Computed values

- encounter complex in the gas-phase protolytic reaction of MoOCl3 with H2O2 yielding MoO(OOH)Cl2 and HCl, S = 1/2: r2SCAN-D4//ωB97X-D3(BJ) (remark: not checked against measurements) enthalpy minus the summed enthalpies of the isolated reactants, all at 298 K -84.2 kJ/mol
- the reactant complex of the gas-phase protolysis MoCp2Cl2 + HI → MoCp2ClI + HCl, singlet: PW6B95-D3(BJ)//ωB97X-D3(BJ) (remark: not checked against measurements) enthalpy minus the summed enthalpies of the isolated reactants, all at 298 K -35.8 kJ/mol
- intermediate of the gas-phase ligand exchange Sc(N(CH3)2)3 + Zn(C2H5)2 → Sc(N(CH3)2)2(C2H5) + Zn(N(CH3)2)(C2H5), spin multiplicity 1, containing both the breaking and the forming bonds: PW6B95-D3(BJ)//ωB97X-D3(BJ) (remark: not checked against measurements) enthalpy minus the summed enthalpies of the isolated reactants, all at 298 K -111.3 kJ/mol
- reactant complex of the gas-phase abstraction TaH3Cp2 + Br → TaH2Cp2 + HBr, S = 1/2: ωB97M-V//ωB97X-D3(BJ) (remark: not checked against measurements; strong spin-orbit coupling is left out) enthalpy minus the summed enthalpies of the isolated reactants, all at 298 K 7.5 kJ/mol
- reactant complex of the gas-phase abstraction SiH(N(CH3)2)3 + Br → SiH(N(CH2)(CH3))(N(CH3)2)2 + HBr, S = 1/2: r2SCAN-D4//ωB97X-D3(BJ) (remark: not checked against measurements) enthalpy minus the summed enthalpies of the isolated reactants, all at 298 K -79.1 kJ/mol
- encounter complex in the gas-phase protolytic reaction of Si(CH3)4 with HI yielding SiI(CH3)3 and CH4, calculated as a singlet: PBE0-D3(BJ)//ωB97X-D3(BJ) (remark: not checked against measurements) enthalpy minus the summed enthalpies of the isolated reactants, all at 298 K -3.7 kJ/mol
- pre-reactive complex of the abstraction Ga(C2H5)3 + Br → Ga(C2H4)(C2H5)2 + HBr in the gas phase, S = 1/2: r2SCAN-D4//ωB97X-D3(BJ) (remark: not checked against measurements) enthalpy minus the summed enthalpies of the isolated reactants, all at 298 K -180.3 kJ/mol
- pre-reactive complex for gas-phase ligand exchange between Rh(CH3)F5 and Al(CH3)3 to form Rh(CH3)2F4 and Al(CH3)2F, multiplicity = 4: PW6B95-D3(BJ)//ωB97X-D3(BJ) (remark: not checked against measurements; a species has a lower, rearranged form; a species is a high-lying quartet, not what would really form) enthalpy minus the summed enthalpies of the isolated reactants, all at 298 K -391.6 kJ/mol
- product complex (PC) for the ligand exchange InCl3(g) + GeH4(g) → InHCl2(g) + GeH3Cl(g), calculated as a singlet: r2SCAN-D4//ωB97X-D3(BJ) (remark: not checked against measurements) enthalpy minus the summed enthalpies of the isolated reactants, all at 298 K -23.0 kJ/mol
- product complex of the gas-phase ligand exchange MoH2Cp2 + TiCl4 → MoHCp2Cl + TiHCl3, calculated as a singlet: r2SCAN-D4//ωB97X-D3(BJ) (remark: not checked against measurements) enthalpy minus the summed enthalpies of the isolated reactants, all at 298 K 51.5 kJ/mol
- pre-reactive complex for gas-phase ligand exchange between NbI5 and SiH(CH3)3 to form NbHI4 and SiI(CH3)3, calculated as a singlet: PW6B95-D3(BJ)//ωB97X-D3(BJ) (remark: not checked against measurements) enthalpy minus the summed enthalpies of the isolated reactants, all at 298 K -56.2 kJ/mol
- the reactant complex of the gas-phase ligand exchange Sc(Me-amd)Cp2 + AlH3 → ScH(Me-amd)Cp + AlH2Cp, singlet; Me-amd: N,N'-dimethylacetamidinate: PBE0-D3(BJ)//ωB97X-D3(BJ) (remark: not checked against measurements) enthalpy minus the summed enthalpies of the isolated reactants, all at 298 K -158.3 kJ/mol
- the reactant complex of the gas-phase ligand exchange AlH(C2H5)2 + BH3 → AlH2(C2H5) + BH2CH2CH3, singlet: PBE0-D3(BJ)//ωB97X-D3(BJ) (remark: not checked against measurements) enthalpy minus the summed enthalpies of the isolated reactants, all at 298 K -191.0 kJ/mol
- reactant complex of the gas-phase abstraction Pt(acac)2 + Cl → Pt(CH3C(O)CHC(CH2)O)(acac) + HCl, doublet; acac: acetylacetonate: PBE0-D3(BJ)//ωB97X-D3(BJ) (remark: not checked against measurements) enthalpy minus the summed enthalpies of the isolated reactants, all at 298 K -131.4 kJ/mol
- pre-reactive complex for gas-phase ligand exchange between IrHF5 and AlH3 to form IrH2F4 and AlH2F, multiplicity = 4: PBE0-D3(BJ)//ωB97X-D3(BJ) (remark: not checked against measurements; strong spin-orbit coupling is left out) enthalpy minus the summed enthalpies of the isolated reactants, all at 298 K -281.4 kJ/mol
- intermediate of the gas-phase ligand exchange Hf(N(CH3)2)4 + AlH(CH3)2 → HfH(N(CH3)2)3 + Al(N(CH3)2)(CH3)2, spin multiplicity 1, containing both the breaking and the forming bonds: r2SCAN-D4//ωB97X-D3(BJ) (remark: not checked against measurements) enthalpy minus the summed enthalpies of the isolated reactants, all at 298 K -160.5 kJ/mol
- pre-abstraction complex for Pt(CH3)2(CO)2 + OH → Pt(CH2)(CH3)(CO)2 + H2O (gas phase), S = 1/2: PW6B95-D3(BJ)//ωB97X-D3(BJ) (remark: not checked against measurements) enthalpy minus the summed enthalpies of the isolated reactants, all at 298 K -48.0 kJ/mol
- the reactant complex of the gas-phase abstraction Ti(N(CH3)2)3Cp + OH → Ti(CH3NCH2)(N(CH3)2)2Cp + H2O, doublet: PW6B95-D3(BJ)//ωB97X-D3(BJ) (remark: not checked against measurements) enthalpy minus the summed enthalpies of the isolated reactants, all at 298 K -166.6 kJ/mol
- the product complex of the gas-phase protolysis Rh(EtCp)(chd) + HCl → Rh(chd)Cl + EtCpH, singlet; EtCpH: 1-ethylcyclopentadiene, chd: 1,3-cyclohexadiene: ωB97M-V//ωB97X-D3(BJ) (remark: not checked against measurements) enthalpy minus the summed enthalpies of the isolated reactants, all at 298 K -12.8 kJ/mol
- intermediate of the gas-phase reaction Ru(C2H5)Cp(CO)2 + SiH3OH → Ru(OSiH3)Cp(CO)2 + C2H6, singlet, in which the incoming O or N is bound to a CO's carbon; second reactant: a molecular model of a lone silanol, in its smallest model; surface modeled: silica: PW6B95-D3(BJ)//ωB97X-D3(BJ) (remark: not checked against measurements) enthalpy minus the summed enthalpies of the isolated reactants, all at 298 K 57.6 kJ/mol
- product complex of the gas-phase ligand exchange Al(C2H5)2(CH3) + Al(CH3)3 → Al(C2H5)(CH3)2 + Al(C2H5)(CH3)2, calculated as a singlet: PBE0-D3(BJ)//ωB97X-D3(BJ) (remark: not checked against measurements) enthalpy minus the summed enthalpies of the isolated reactants, all at 298 K -97.6 kJ/mol
- reactant complex of the gas-phase abstraction Rh(acac)(cod) + CH3 → Rh(CH3C(O)CHC(CH2)O)(cod) + CH4, doublet; acac: acetylacetonate, cod: 1,5-cyclooctadiene: r2SCAN-D4//ωB97X-D3(BJ) (remark: not checked against measurements) enthalpy minus the summed enthalpies of the isolated reactants, all at 298 K -52.3 kJ/mol
- intermediate of the gas-phase protolysis Rh(hfac)(CO)2 + N2H4 → Rh(NH2NH)(CO)2 + Hhfac, singlet, whose only reacting bonds are the old H-N and the new Rh-N; Hhfac: hexafluoroacetylacetone (enol), hfac: hexafluoroacetylacetonate: r2SCAN-D4//ωB97X-D3(BJ) (remark: not checked against measurements) enthalpy minus the summed enthalpies of the isolated reactants, all at 298 K 4.9 kJ/mol
- the reactant complex of the gas-phase protolysis MoCp2Cl2 + HI → MoCpCl2I + CpH, singlet: PBE0-D3(BJ)//ωB97X-D3(BJ) (remark: not checked against measurements) enthalpy minus the summed enthalpies of the isolated reactants, all at 298 K -40.9 kJ/mol